| formula | case | method | remark | result |
|---|---|---|---|---|
| F at the Rh(111)/TiN(111) coincidence interface with Ti-terminated TiN | 1 solute per 1.00 nm², 16:13 surface unit cell match, twist angle 13.9°, TiN strain -0.4% and -0.4% | RPBE | not checked against measurements; an idealized interface, with no sites tried inside the TiN | solute binding energy at the most stable site relative to a substitutional site in bulk Rh, negative if bound -2.03 eV |
| Al(CH3CH(CH2)CH3)2(EtCp) adsorbed on Al/Ir-terminated IrAl(110) | - | RPBE//rev-vdW-DF2 | the same calculation in rev-vdW-DF2 missed its lab check | adsorption energy E_ads (negative = bound) -0.51 eV; formation energy relative to Al(s), CH₄(g) and H₂(g) 13.97 eV |
| gas-phase GeCl₂⁺ production via e⁻ + GeCl₂(OH₂) → GeCl₂⁺ + H₂O + 2e⁻ | - | r²SCAN-D4//ωB97X-D3(BJ) | not checked against measurements | thermodynamic threshold (T = 0 K) 10.56 eV |
| gas-phase dissociative electron attachment e⁻ + SiMe2Br2 → SiMeBr2⁻ + CH3 | - | ωB97M-V//ωB97X-D3(BJ) | not checked against measurements | thermodynamic threshold (T = 0 K) 1.48 eV |
| atomic H adsorbed on fluorinated bixbyite Y2O3(111), with 3.1 bridging F per nm² | coverage of 0.52 × 10¹⁴ cm⁻² | ωB97M-V//r²SCAN+rVV10 | not checked against measurements | adsorption energy (negative if bound) -0.97 eV; adsorption energy using one-half the total energy of free H₂ as the zero 1.38 eV |
| Al-terminated Al₃Ti(110) surface with one Al atom at 5.4 Å depth replaced by W | - | r²SCAN+rVV10 on rescaled rev-vdW-DF2 geometries | the same calculation in rev-vdW-DF2 missed its lab check on pure metals | substitution energy E_sub (W on the Al site, elemental solid reference states) 1.60 eV |
| bare GaN(101̄0) slab | etch step PF3(g) → F (on 1 Ga) + PF2 (on 1 Ga and 1 N) (PF3 breaking its P-F bond), 0.99 nm² surface cell | rev-vdW-DF2//r²SCAN+rVV10 | not checked against measurements; the path starts from an adduct; the saddle covers only a later part of the step; the saddle covers only part of the step | reverse barrier 1.30 eV |
| gaseous CH2FCHF | name: 1,2-difluoroethyl radical | ωB97M-V//ωB97X-D3(BJ) | not checked against measurements | VIE 9.41 eV; EA_vert 0.28 eV; adiabatic electron affinity (anion is a weakly bound complex of fragments) 2.10 eV; vertical detachment energy of the anion (weakly bound fragments) 4.16 eV |
| F_O in a-InGaZnO₄ (cooling rate 3 K/ps) | charge +1, as a fluoride ion, with F bonded to Zn at 2.04 Å, Ga at 2.25 Å, In at 2.25 Å | r2SCAN meta-GGA | a learned potential made the glass | highest local vibrational mode frequency of the defect (harmonic, frozen host) 366 cm-1; atoms-in-molecules (AIM) charge on that fluorine atom -0.80 e |
| Ru(0001) at zero adsorbate coverage | etch step CCl4(g) → CCl3 (on 2 Ru) + Cl (on 3 Ru), where the CCl3 is held only through its Cl, with no bond from its C to the surface (CCl4 breaking its C-Cl bond), 1.01 nm² surface cell | rev-vdW-DF2//r²SCAN+rVV10 | not checked against measurements | binding energy of the reactant on the surface before reaction (negative if bound) -1.33 eV |
| adsorbate-free Rh (111) facet | N atom (bonded to 2 C and Ta; one of 2 alike) of intact adsorbed Ta(NMe2)5, coverage 1.01 × 10¹⁴ cm⁻² | r²SCAN ΔSCF on r²SCAN+rVV10 geometries | its lab check passed, but had no case like this; at best metastable, as a reacted form is lower; the hole is probably overscreened in this small cell; a charge-transfer final state, so the main line may lie higher | Fermi-referenced N 1s XPS binding energy calibrated to a single measured peak 397.83 eV |
| reaction SnFBr(g) + e⁻ → SnF⁺(g) + Br(g) + 2e⁻ | - | CCSD(T)//ωB97X-D3(BJ) | not checked against measurements | thermodynamic threshold (T = 0 K) 10.68 eV |